Relaxed structures from a DFT study of a Ge vacancy near the interface of HfO2/SiO2 on Si0.75Ge0.25(001) strained to Si

They can include metastable forms and reference structures, such as a clean host or a free molecule. Learned potentials proposed many of the starting structures, and made any amorphous part.

A periodic cell (Ge21H4Hf33O130Si100, charge -2), relaxed in r2SCAN:
288
Lattice="10.8885 0 0 0 10.8885 0 1.0626 -0.3853 38.1647" pbc="T T T"
O 8.267 8.144 0.142
Si 0.633 2.757 0.191
Si 3.703 3.896 0.219
H 3.362 0.008 0.287
Si 9.222 3.636 0.303
O 2.914 8.542 0.296
Si 9.442 9.274 0.285
Si 7.493 1.847 0.492
Si 7.099 7.055 0.451
Si 2.011 7.195 0.455
Si 3.424 9.828 1.331
Si 5.482 2.625 1.568
Si 0.177 8.098 1.601
Si 8.501 0.071 1.665
Ge 8.269 5.34 1.728
Si 3.054 5.537 1.744
Ge 5.472 8.365 1.72
Ge 1.089 1.665 2.145
Si 4.287 1.002 2.878
Si 1.646 9.445 2.945
Ge 1.677 3.954 3.014
Si 9.828 6.648 2.996
Si 6.862 3.953 3.06
Ge 7.123 9.536 3.053
Si 9.863 1.242 3.156
Si 4.424 6.764 3.174
Si 5.719 -0.031 4.433
Ge 3.144 2.565 4.382
Si 8.389 2.638 4.371
Si 0.277 5.308 4.393
Ge 8.501 8.049 4.402
Si 2.941 8.078 4.422
Si 5.73 5.363 4.524
Si 0.328 10.737 4.463
Si 1.668 1.276 5.793
Si 7.098 1.271 5.778
Si 4.39 3.973 5.831
Si 9.771 3.99 5.774
Si 1.625 6.675 5.756
Si 7.106 6.73 5.844
Si 9.872 9.391 5.812
Si 4.353 9.451 5.784
Si 0.273 2.628 7.149
Ge 8.473 10.784 7.149
Si 3.028 -0.053 7.174
Ge 5.744 2.612 7.191
Ge 2.993 5.345 7.173
Si 8.48 5.378 7.189
Ge 0.275 7.992 7.196
Si 5.715 8.094 7.183
Si 9.829 1.268 8.547
Si 4.368 1.274 8.594
Si 1.607 3.994 8.557
Ge 7.095 4.025 8.583
Si 4.383 6.711 8.56
Si 9.795 6.69 8.629
Si 7.086 9.442 8.563
Ge 1.651 9.452 8.55
Si 5.764 -0.067 9.943
Si 3.017 2.69 9.915
Si 11.124 10.783 9.927
Ge 8.451 2.599 9.977
Si 0.282 5.343 9.972
Si 5.705 5.371 9.965
Ge 3.039 8.075 9.976
Si 8.431 8.093 9.958
Si 1.632 1.291 11.158
Si 9.782 4.014 11.314
Si 1.63 6.714 11.346
Si 7.053 6.74 11.304
Si 4.446 9.472 11.302
Si 7.071 1.252 11.412
Si 4.374 4.02 11.373
Si 9.766 9.453 11.37
Ge 3.037 0.013 12.54
Ge 11.133 2.56 12.569
Si 3.044 5.444 12.723
Ge 8.405 5.388 12.707
Si 11.165 8.092 12.703
Si 8.405 -0.111 12.817
Si 5.728 2.642 12.781
Ge 5.748 8.104 12.762
Ge 1.626 3.987 13.908
Si 1.706 9.513 13.908
Si 9.826 1.24 14.093
Si 4.356 1.251 14.111
Si 9.804 6.766 14.101
Si 7.043 4.028 14.177
Si 4.293 6.839 14.202
Ge 7.091 9.442 14.362
Si 0.605 0.105 15.32
Si 2.7 2.422 15.254
Si 8.769 2.902 15.338
Si 10.979 5.13 15.252
Si 3.317 8.695 15.39
Si 5.119 10.334 15.432
Si 5.897 5.693 15.454
Si 8.301 7.759 15.632
O 1.635 1.294 15.789
O 9.88 4.022 15.846
O 7.125 6.665 15.939
H 0.855 5.737 16.365
O 3.108 3.239 16.608
O 8.216 2.148 16.692
O 11.236 10.182 16.739
H 5.362 -0.137 16.846
O 5.138 5.358 16.872
O 2.537 8.595 16.881
O 8.945 8.036 17.135
Si 1.323 9.306 17.708
Si 2.629 3.332 18.141
O 6.521 3.54 18.082
Si 7.893 2.688 18.173
O 10.057 5.867 18.184
O 1.105 3.931 18.277
Si 5.338 4.624 18.28
Si 9.824 7.461 18.37
O 11.265 8.194 18.418
O 9.26 3.423 18.699
O 2.709 1.86 18.783
O 3.86 4.175 18.817
Si 10.535 4.451 18.826
O 1.978 10.217 18.886
O 7.46 1.48 19.135
O 5.949 5.569 19.454
Si 2.069 0.72 19.707
O 9.031 7.719 19.799
O 0.563 1.251 20.057
O 6.657 10.069 20.163
Si 7.527 0.543 20.429
O 10.746 4.72 20.402
O 9.119 0.252 20.637
Si 6.374 5.195 20.97
O 2.913 0.557 21.073
Si 10.388 1.035 21.227
O 7.819 4.544 21.259
Si 9.199 7.994 21.388
Hf 5.981 8.805 21.491
O 5.268 4.17 21.608
O 6.364 6.67 21.669
O 7.06 1.222 21.812
O 3.234 5.772 21.834
O 10.353 8.972 21.764
Hf 9.711 4.473 21.992
O 4.119 8.247 22.025
O 10.025 2.424 22.065
O 7.851 8.569 22.209
O 2.832 3.155 22.334
O 9.324 6.589 22.251
O 1.526 7.706 22.329
Si 3.87 4.378 22.359
O 11.048 0.298 22.514
Si 2.994 7.203 22.534
O 5.378 10.291 22.747
Hf 3.126 1.052 22.971
O 11.274 4.833 23.314
Hf 0.676 9.254 23.301
Hf 7.57 6.655 23.488
O 2.569 9.963 23.47
Hf 6.559 0.873 23.7
O 4.889 1.985 23.74
O 1.571 1.838 23.912
O 3.819 4.617 24.017
O 6.447 5.037 23.976
Hf 10.416 1.563 24.13
O 8.84 4.89 24.119
O 8.389 2.007 24.164
O 3.335 7.231 24.21
O 5.862 7.649 24.179
Hf 1.822 3.853 24.349
Hf 4.421 9.22 24.298
O 11.444 7.858 24.835
Hf 10.41 6.065 24.894
O 8.709 7.489 24.936
O 10.602 10.622 24.897
Hf 5.014 5.956 25.141
O 6.192 10.182 25.064
O 3.691 0.376 25.21
Hf 7.48 3.636 25.166
O 10.975 3.101 25.422
O 1.36 5.512 25.632
O 6.56 1.707 25.705
Hf 4.519 2.237 25.879
O 2.696 3.042 26.073
O 5.566 4.048 26.082
Hf 2.137 7.347 26.189
O 3.691 8.81 26.197
O 6.668 6.323 26.464
O 3.743 6.058 26.674
O 8.566 9.814 26.681
O 9.767 6.046 26.76
Hf 6.785 -0.194 26.93
Hf 8.273 7.632 26.935
O 1.419 0.81 26.985
O 1.258 9.158 27.032
Hf 10.489 10.454 26.958
O 7.972 3.812 27.052
Hf 2.982 10.514 27.065
O 9.885 1.488 27.192
Hf 0.914 2.753 27.338
O 4.664 0.931 27.501
O 6.456 8.862 27.708
Hf 6.482 4.969 28.038
O 1.937 6.958 28.243
O 9.948 8.002 28.168
O 7.236 1.194 28.347
O 10.362 3.967 28.336
Hf 8.85 2.552 28.535
O 2.205 3.854 28.483
O 4.873 3.732 28.592
Hf 3.36 5.515 28.683
O 7.992 6.236 28.677
Hf 9.925 5.904 28.912
O 5.208 6.438 29.007
O 2.726 9.8 29.033
O 10.584 10.382 29.027
Hf 11.688 8.559 29.155
Hf 5.567 1.952 29.362
O 0.886 1.919 29.46
O 7.263 3.531 29.546
Hf 5.737 8.378 29.542
O 5.399 10.557 29.809
O 3.692 1.582 30.02
O 11.042 6.977 30.262
O 9.257 1.957 30.419
Hf 2.301 3.023 30.367
O 7.363 8.239 30.497
O 2.889 5.146 30.562
Hf 10.854 0.546 30.735
Hf 3.599 10.444 30.671
O 9.482 4.773 30.815
O 4.357 8.536 31.009
O 11.72 9.407 31.055
O 5.77 2.61 31.373
Hf 7.872 3.315 31.561
O 1.891 0.922 31.695
O 0.966 3.745 31.768
Si 10.5 4.584 32.051
Si 7.667 8.438 32.075
O 7.016 4.995 32.239
O 3.401 3.407 32.261
Hf 11.117 7.928 32.347
O 9.823 0.147 32.406
O 2.334 7.251 32.403
O 9.121 7.871 32.358
O 7.415 9.988 32.42
O 7.713 1.721 32.696
Si 4.759 2.645 32.662
Hf 2.444 5.23 32.674
O 11.177 5.854 32.778
O 3.117 9.883 32.799
O 4.2 1.128 32.942
O 6.428 7.648 32.864
Si 8.343 0.287 33.048
Si 2.667 0.523 33.102
O 9.591 3.671 33.079
O 4.655 6.001 33.075
Hf 3.997 8.01 33.095
Si 6.301 6.004 33.248
O 5.38 3.334 33.992
O 11.142 8.756 34.126
O 1.782 0.837 34.371
O 2.474 5.31 34.623
O 8.195 0.104 34.657
O 7.063 5.965 34.676
Si 9.842 3.528 34.769
O 11.416 3.06 34.913
O 3.369 7.753 34.937
O 9.498 5.018 35.249
O 3.386 2.511 35.339
O 8.664 2.563 35.255
Si 1.793 2.088 35.431
O 9.201 7.543 35.415
Si 5.012 2.772 35.513
O 6.118 1.553 35.614
Si 8.389 6.153 35.628
Si 10.716 8.168 35.581
Si 7.743 1.278 35.686
Si 2.457 6.578 35.653
O 11.792 6.991 35.868
O 5.292 3.717 36.788
O 10.807 9.206 36.834
O 1.438 1.581 36.893
H 9.983 3.755 37.1
O 7.816 6.028 37.127
O 2.999 6.155 37.104
O 8.158 0.843 37.159
O 3.216 3.002 38.047

A periodic cell (Ge21H4Hf33O130Si100, charge -2), relaxed in r2SCAN:
288
Lattice="10.8885 0 0 0 10.8885 0 1.0626 -0.3853 38.1647" pbc="T T T"
O 2.815 2.655 0.064
O 8.268 8.068 0.121
O 2.53 8.918 0.119
Si 1.617 1.539 0.291
Si 3.968 3.813 0.268
Si 9.399 9.229 0.281
H 4.046 10.744 0.252
Si 2.002 7.383 0.406
Si 7.433 1.763 0.539
Si 9.132 3.476 0.525
Si 7.093 6.978 0.468
Si 2.775 10.406 0.964
Ge 5.355 8.27 1.446
Si 3.051 5.598 1.597
Si 0.121 8.087 1.615
Si 8.421 -0.006 1.688
Ge 0.107 2.631 1.746
Si 5.57 2.673 1.658
Ge 8.241 5.318 1.719
Si 4.106 1.139 2.773
Ge 1.558 4.189 2.931
Si 1.569 9.498 2.897
Ge 6.909 9.471 2.927
Si 9.718 6.693 3.002
Si 6.875 3.997 3.128
Si 4.424 6.78 3.071
Si 9.752 1.226 3.172
Si 5.543 -0.008 4.293
Ge 2.944 2.653 4.262
Si 2.923 8.127 4.311
Si 8.326 2.641 4.421
Si 0.184 5.425 4.415
Ge 8.351 8.117 4.353
Si 0.294 10.791 4.431
Si 5.637 5.4 4.511
Si 6.935 1.273 5.704
Si 4.237 4.019 5.743
Si 1.564 6.794 5.708
Si 4.265 9.495 5.729
Si 9.755 9.459 5.737
Si 1.582 1.346 5.765
Si 9.714 4.031 5.77
Si 7.018 6.769 5.825
Ge 8.35 -0.059 7.093
Si 2.95 -0.004 7.126
Ge 5.597 2.641 7.109
Si 11.084 2.676 7.146
Ge 2.897 5.417 7.121
Si 5.629 8.145 7.147
Ge 11.068 8.083 7.139
Si 8.398 5.419 7.161
Si 9.718 1.31 8.5
Si 1.533 4.055 8.528
Ge 6.977 4.056 8.511
Si 4.295 6.763 8.521
Ge 1.558 9.517 8.511
Si 7 9.48 8.534
Si 4.281 1.31 8.565
Si 9.72 6.747 8.582
Si 11.025 -0.053 9.888
Si 5.684 -0.027 9.916
Ge 8.344 2.647 9.927
Si 2.938 2.739 9.881
Si 5.618 5.413 9.92
Si 11.09 5.399 9.938
Ge 2.95 8.127 9.935
Si 8.352 8.133 9.924
Si 1.541 1.342 11.116
Si 4.298 4.064 11.341
Si 9.69 4.061 11.266
Si 1.553 6.762 11.317
Si 6.973 6.776 11.267
Si 4.362 9.51 11.274
Si 9.686 9.495 11.338
Si 6.991 1.294 11.382
Ge 2.948 0.058 12.499
Ge 11.048 2.61 12.533
Ge 8.324 5.427 12.678
Si 2.97 5.487 12.694
Ge 5.672 8.139 12.735
Si 11.087 8.136 12.674
Si 8.33 -0.069 12.787
Si 5.651 2.684 12.751
Ge 1.554 4.025 13.878
Si 1.634 9.552 13.88
Si 4.278 1.287 14.07
Si 9.759 1.276 14.064
Si 9.732 6.803 14.07
Si 6.975 4.058 14.154
Si 4.228 6.864 14.184
Ge 7.026 9.476 14.337
Si 2.635 2.461 15.227
Si 10.908 5.167 15.222
Si 0.54 0.143 15.3
Si 8.705 2.931 15.316
Si 5.838 5.719 15.442
Si 3.252 8.727 15.353
Si 5.047 10.372 15.392
Si 8.245 7.791 15.618
O 1.564 1.339 15.764
O 9.809 4.061 15.818
O 7.06 6.705 15.913
H 0.781 5.777 16.336
O 3.069 3.261 16.584
O 8.173 2.17 16.674
O 11.184 10.222 16.725
H 5.28 -0.091 16.806
O 2.479 8.627 16.845
O 5.118 5.372 16.877
O 8.894 8.039 17.128
Si 1.275 9.339 17.685
Si 2.603 3.347 18.122
O 6.49 3.535 18.092
Si 7.872 2.695 18.166
O 10.033 5.884 18.19
O 1.08 3.947 18.256
Si 5.319 4.632 18.283
Si 9.787 7.477 18.361
O 11.22 8.225 18.395
O 9.24 3.435 18.678
O 2.688 1.875 18.765
O 3.834 4.186 18.805
Si 10.514 4.462 18.817
O 1.948 10.236 18.864
O 7.467 1.477 19.132
O 5.938 5.567 19.462
Si 2.061 0.732 19.697
O 9.012 7.731 19.803
O 0.563 1.263 20.07
O 6.669 10.064 20.166
Si 7.535 0.542 20.428
O 10.738 4.709 20.395
O 9.126 0.247 20.641
Si 6.39 5.183 20.971
O 2.919 0.556 21.056
Si 10.393 1.028 21.24
O 7.836 4.529 21.251
Si 9.206 7.986 21.393
Hf 6.004 8.792 21.491
O 5.29 4.154 21.615
O 6.39 6.656 21.678
O 7.068 1.218 21.813
O 3.257 5.755 21.843
O 10.373 8.948 21.768
Hf 9.725 4.461 21.999
O 4.148 8.229 22.049
O 10.038 2.414 22.083
O 9.33 6.575 22.249
O 7.866 8.564 22.227
O 2.857 3.139 22.342
O 1.552 7.69 22.335
Si 3.894 4.362 22.369
O 11.05 0.278 22.522
Si 3.019 7.184 22.549
O 5.398 10.275 22.751
Hf 3.15 1.03 22.96
O 11.298 4.812 23.321
Hf 0.696 9.232 23.307
Hf 7.591 6.637 23.504
O 2.589 9.949 23.467
Hf 6.583 0.854 23.704
O 4.907 1.96 23.749
O 1.597 1.813 23.912
O 3.845 4.599 24.027
O 6.475 5.013 23.988
Hf 10.442 1.54 24.146
O 8.866 4.869 24.128
O 8.415 1.981 24.177
O 3.357 7.209 24.222
O 5.887 7.622 24.204
Hf 4.445 9.199 24.305
Hf 1.849 3.828 24.355
O 11.471 7.831 24.842
Hf 10.438 6.036 24.911
O 10.641 10.6 24.912
O 8.739 7.458 24.955
O 6.228 10.156 25.064
O 3.722 0.34 25.221
Hf 7.507 3.611 25.183
Hf 5.045 5.927 25.16
O 11.01 3.076 25.438
O 1.39 5.484 25.642
O 6.586 1.679 25.711
Hf 4.547 2.203 25.889
O 2.726 3.015 26.079
O 5.594 4.015 26.095
Hf 2.167 7.319 26.199
O 3.724 8.778 26.206
O 6.71 6.281 26.486
O 3.771 6.028 26.687
O 8.609 9.781 26.696
O 9.805 6.013 26.783
Hf 6.823 -0.228 26.932
O 1.461 0.782 27.01
Hf 8.313 7.595 26.956
O 1.29 9.125 27.044
Hf 10.529 10.426 26.975
O 8.007 3.771 27.068
Hf 3.021 10.481 27.079
O 9.93 1.46 27.204
Hf 0.955 2.724 27.354
O 4.7 0.896 27.511
O 6.498 8.827 27.71
Hf 6.524 4.929 28.063
O 9.981 7.962 28.198
O 1.971 6.925 28.255
O 7.277 1.159 28.35
O 10.398 3.933 28.366
O 2.253 3.814 28.5
Hf 8.89 2.51 28.554
O 4.922 3.694 28.619
Hf 3.396 5.484 28.697
O 8.032 6.194 28.71
Hf 9.965 5.866 28.944
O 5.247 6.403 29.017
O 2.765 9.762 29.042
O 10.628 10.349 29.046
Hf 0.837 8.522 29.171
Hf 5.617 1.911 29.385
O 0.93 1.89 29.497
Hf 5.788 8.342 29.548
O 7.318 3.493 29.57
O 5.444 10.522 29.816
O 3.741 1.546 30.041
O 11.088 6.938 30.283
O 9.294 1.901 30.436
Hf 2.354 2.992 30.395
O 7.406 8.211 30.517
O 2.922 5.116 30.573
Hf 3.64 10.407 30.676
Hf 10.909 0.505 30.762
O 9.557 4.699 30.897
O 4.407 8.495 31.004
O 0.889 9.372 31.07
O 5.848 2.544 31.399
Hf 7.942 3.265 31.584
O 1.952 0.889 31.729
O 1.05 3.698 31.838
Si 10.577 4.523 32.137
Si 7.729 8.404 32.092
O 7.068 4.948 32.223
O 3.494 3.388 32.26
O 9.885 0.118 32.44
O 2.405 7.215 32.408
O 9.185 7.835 32.353
Hf 11.18 7.885 32.366
O 7.481 9.954 32.443
Si 4.836 2.614 32.69
Hf 2.526 5.198 32.701
O 7.791 1.697 32.758
O 11.247 5.819 32.82
O 3.201 9.855 32.791
O 6.503 7.601 32.892
O 4.269 1.109 32.988
Si 8.405 0.25 33.086
Si 2.746 0.489 33.127
O 4.729 5.963 33.097
Hf 4.079 7.977 33.085
O 9.713 3.603 33.197
Si 6.38 5.948 33.26
O 5.44 3.317 34.02
O 11.167 8.733 34.133
O 1.899 0.777 34.422
O 2.536 5.31 34.648
O 8.243 0.052 34.693
O 7.189 5.85 34.656
Si 9.954 3.424 34.885
O 3.425 7.768 34.914
O 11.499 2.894 35.138
O 3.461 2.522 35.42
O 8.76 2.48 35.374
O 9.622 4.903 35.409
O 9.262 7.442 35.404
O 6.172 1.535 35.633
Si 1.926 1.948 35.575
Si 5.089 2.77 35.556
Si 2.517 6.603 35.644
Si 10.742 8.136 35.586
Si 7.783 1.215 35.732
Si 8.475 6.047 35.666
O 11.854 6.997 35.877
O 5.392 3.743 36.807
O 10.78 9.183 36.836
O 1.801 1.26 37.006
O 7.845 5.935 37.133
O 3.084 6.244 37.1
O 8.113 0.747 37.215
H 10.616 3.486 37.324

A periodic cell (Ge21H4Hf33O130Si100, charge -2), relaxed in r2SCAN:
288
Lattice="10.8885 0 0 0 10.8885 0 1.0626 -0.3853 38.1647" pbc="T T T"
O 2.82 2.563 0.07
O 2.888 8.548 0.145
H 1.731 0.289 0.199
Si 1.413 1.741 0.16
O 8.242 8.127 0.176
Si 3.982 3.722 0.278
Si 9.446 9.226 0.284
Si 2.034 7.167 0.376
Si 7.462 1.773 0.516
Si 9.084 3.564 0.524
Si 7.04 7.068 0.457
Si 3.467 9.756 1.233
Si 3.07 5.467 1.633
Si 0.207 8.06 1.577
Si 8.487 0.011 1.673
Si 5.6 2.608 1.671
Ge 0.054 2.725 1.784
Ge 8.171 5.382 1.751
Ge 5.425 8.292 1.769
Si 4.214 1.028 2.802
Si 1.71 9.378 2.921
Ge 1.611 4.119 3.013
Si 9.781 6.68 2.98
Si 6.893 3.947 3.147
Ge 7.053 9.54 3.058
Si 9.817 1.2 3.182
Si 4.385 6.67 3.173
Ge 3.019 2.556 4.286
Si 5.616 -0.007 4.393
Si 8.375 2.602 4.438
Si 0.217 5.395 4.44
Si 2.927 8.033 4.426
Ge 8.448 8.072 4.393
Si 0.399 10.737 4.395
Si 5.679 5.325 4.564
Si 9.846 9.442 5.747
Si 1.637 1.287 5.788
Si 7.006 1.261 5.777
Si 4.265 3.957 5.79
Si 9.754 3.993 5.791
Si 1.58 6.719 5.801
Si 7.066 6.731 5.842
Si 4.318 9.441 5.766
Ge 8.434 10.796 7.126
Si 3.002 -0.052 7.159
Si 0.247 2.634 7.158
Ge 5.645 2.615 7.162
Ge 2.939 5.355 7.181
Si 8.441 5.382 7.186
Ge 0.218 8.057 7.189
Si 5.683 8.103 7.178
Si 9.784 1.275 8.537
Si 4.328 1.267 8.598
Si 1.578 3.995 8.569
Ge 7.025 4.03 8.552
Si 4.345 6.723 8.555
Si 9.756 6.711 8.614
Si 7.064 9.443 8.554
Ge 1.61 9.48 8.552
Si 5.738 -0.067 9.935
Si 11.08 -0.086 9.928
Si 2.985 2.688 9.92
Ge 8.394 2.61 9.951
Si 5.664 5.382 9.958
Si 11.133 5.358 9.959
Ge 3.002 8.088 9.967
Si 8.395 8.097 9.957
Si 1.592 1.301 11.16
Si 9.733 4.027 11.291
Si 1.595 6.725 11.338
Si 7.015 6.746 11.301
Si 4.413 9.476 11.296
Si 7.035 1.259 11.405
Si 4.343 4.024 11.37
Si 9.732 9.461 11.366
Ge 3.005 0.022 12.532
Ge 11.088 2.575 12.556
Ge 8.369 5.393 12.701
Si 3.011 5.453 12.713
Si 11.132 8.101 12.697
Si 8.373 -0.103 12.809
Si 5.696 2.65 12.776
Ge 5.71 8.109 12.759
Ge 1.59 3.996 13.893
Si 1.679 9.518 13.901
Si 9.795 1.246 14.085
Si 4.325 1.258 14.105
Si 9.773 6.771 14.091
Si 7.013 4.031 14.175
Si 4.261 6.841 14.2
Ge 7.063 9.445 14.355
Si 2.669 2.434 15.243
Si 10.95 5.138 15.243
Si 0.577 0.11 15.314
Si 8.741 2.904 15.334
Si 3.288 8.699 15.385
Si 5.089 10.339 15.421
Si 5.867 5.694 15.454
Si 8.279 7.762 15.628
O 1.603 1.306 15.769
O 9.852 4.028 15.829
O 7.095 6.674 15.919
H 0.83 5.745 16.352
O 3.079 3.251 16.593
O 8.197 2.146 16.684
O 11.215 10.191 16.733
H 5.337 -0.131 16.834
O 5.121 5.363 16.875
O 2.511 8.603 16.871
O 8.925 8.029 17.127
Si 1.301 9.315 17.709
Si 2.611 3.331 18.134
O 6.507 3.538 18.065
Si 7.878 2.685 18.171
O 10.046 5.865 18.174
O 1.089 3.932 18.268
Si 5.327 4.622 18.283
Si 9.805 7.457 18.368
O 11.243 8.198 18.405
O 9.248 3.422 18.683
O 2.697 1.854 18.759
O 3.846 4.17 18.807
Si 10.521 4.45 18.827
O 1.962 10.222 18.882
O 7.444 1.476 19.128
O 5.942 5.559 19.456
Si 2.07 0.725 19.712
O 9.017 7.712 19.795
O 0.568 1.261 20.063
O 6.662 10.057 20.15
Si 7.531 0.53 20.419
O 10.733 4.717 20.399
O 9.129 0.248 20.6
Si 6.377 5.187 20.973
O 2.922 0.565 21.069
Si 10.383 1.031 21.223
O 7.821 4.531 21.248
Si 9.198 7.987 21.386
Hf 5.983 8.799 21.489
O 5.271 4.162 21.611
O 6.372 6.661 21.671
O 10.363 8.957 21.745
O 7.082 1.204 21.807
O 3.239 5.761 21.846
Hf 9.708 4.465 22.002
O 4.12 8.236 22.003
O 10.019 2.419 22.059
O 9.321 6.581 22.248
O 7.856 8.565 22.209
O 2.837 3.15 22.338
O 1.53 7.696 22.326
Si 3.878 4.369 22.372
O 11.024 0.285 22.513
Si 3 7.198 22.533
O 5.397 10.275 22.742
Hf 3.14 1.053 22.983
O 11.274 4.824 23.315
Hf 0.679 9.246 23.293
Hf 7.572 6.656 23.495
O 2.57 9.959 23.456
Hf 6.582 0.862 23.701
O 4.921 1.982 23.72
O 1.561 1.83 23.906
O 3.83 4.601 24.031
O 6.446 5.036 23.984
Hf 10.415 1.556 24.13
O 8.839 4.888 24.12
O 8.393 2.011 24.163
O 3.34 7.229 24.207
O 5.864 7.647 24.176
Hf 4.42 9.226 24.302
Hf 1.826 3.839 24.352
O 11.444 7.853 24.83
Hf 10.413 6.057 24.898
O 8.713 7.488 24.94
O 10.613 10.619 24.904
Hf 5.017 5.96 25.147
O 6.184 10.177 25.074
O 3.688 0.376 25.193
Hf 7.473 3.63 25.172
O 10.971 3.099 25.426
O 1.362 5.51 25.632
O 6.562 1.708 25.705
Hf 4.505 2.243 25.843
O 2.678 3.048 26.093
O 5.566 4.056 26.105
Hf 2.132 7.35 26.189
O 3.69 8.803 26.2
O 6.669 6.332 26.472
O 3.739 6.062 26.678
O 8.563 9.822 26.686
O 9.775 6.049 26.769
Hf 6.76 -0.19 26.936
Hf 8.274 7.645 26.937
O 1.419 0.814 27.009
O 1.254 9.16 27.033
Hf 10.485 10.455 26.959
O 7.974 3.813 27.057
Hf 2.995 10.523 27.052
O 9.891 1.493 27.201
Hf 0.914 2.755 27.335
O 4.685 0.939 27.498
O 6.478 8.85 27.719
Hf 6.484 4.974 28.04
O 1.92 6.95 28.243
O 9.951 8.008 28.172
O 7.244 1.195 28.356
O 10.362 3.971 28.354
Hf 8.849 2.553 28.534
O 2.203 3.851 28.498
O 4.865 3.768 28.636
Hf 3.365 5.514 28.674
O 7.998 6.234 28.689
Hf 9.931 5.912 28.909
O 5.204 6.451 29.011
O 2.73 9.788 29.027
O 10.586 10.385 29.04
Hf 11.695 8.565 29.149
Hf 5.566 1.957 29.338
O 0.888 1.925 29.49
Hf 5.742 8.381 29.542
O 7.267 3.534 29.55
O 5.391 10.55 29.801
O 3.699 1.581 30.029
O 11.034 6.997 30.279
O 9.253 1.955 30.432
Hf 2.312 3.026 30.374
O 7.361 8.244 30.516
O 2.876 5.163 30.56
Hf 10.863 0.55 30.737
Hf 3.59 10.438 30.66
O 9.496 4.758 30.856
O 4.367 8.541 31.028
O 0.868 9.421 31.058
O 5.801 2.597 31.384
Hf 7.883 3.315 31.553
O 1.916 0.934 31.716
O 0.986 3.749 31.807
Si 10.516 4.587 32.089
Si 7.675 8.461 32.085
O 7.028 5.006 32.224
O 3.441 3.431 32.258
Hf 11.127 7.941 32.332
O 9.844 0.152 32.424
O 2.347 7.272 32.408
O 9.133 7.904 32.372
O 7.424 10.014 32.426
Hf 2.46 5.246 32.642
Si 4.794 2.667 32.671
O 7.756 1.754 32.751
O 11.189 5.873 32.79
O 3.152 9.907 32.825
O 6.453 7.663 32.897
O 4.231 1.165 32.997
Si 8.365 0.3 33.059
Si 2.706 0.55 33.113
O 4.677 6.016 33.078
Hf 4.014 8.024 33.094
O 9.623 3.7 33.159
Si 6.324 6.01 33.242
O 5.415 3.364 34.007
O 11.153 8.752 34.134
O 1.847 0.895 34.395
O 2.47 5.293 34.598
O 8.221 0.094 34.672
O 7.107 5.925 34.663
Si 9.874 3.522 34.825
O 3.377 7.741 34.943
O 11.444 3.06 35.018
O 8.739 2.529 35.358
O 3.433 2.603 35.409
O 9.515 4.966 35.421
O 9.217 7.509 35.426
Si 1.859 2.132 35.465
Si 5.069 2.806 35.53
O 6.152 1.568 35.617
Si 2.461 6.556 35.618
Si 10.726 8.149 35.573
Si 7.767 1.258 35.704
Si 8.393 6.132 35.655
O 11.806 6.982 35.881
O 5.375 3.721 36.833
O 10.796 9.18 36.844
O 1.605 1.583 36.936
O 2.996 6.076 37.062
O 7.751 6.064 37.135
O 8.114 0.79 37.191
H 10.625 3.564 37.34
